formula & space group & system & functional & remark & net μ_spin per cell [μB] & maximum atom-resolved spin moment [μB] \\
\hline
Sr2LaFeO6 & R-3 & Ba substituting for Sr, 1 in 6 & LDA & - & 9 & 2.407 \\
ordered Cd0.4Zn0.6Te & I-4m2, no. 119 & iodine on the tellurium site (site 2 of 3), 20% I & PBEsol & doubtful & 0.337 & 0.076 \\
ordered Ge0.7Si0.3 & P1, no. 1 & neutral vacancy on the germanium sublattice (site 6 of 7), 30-atom cell & MS2 & doubtful & 0.181 & 0.014 \\
Au1 Cl4 K1 & P2_1/c, no. 14 & neutral native gold interstitial, 24-atom cell & PBE & doubtful & 0.998 & 0.391 \\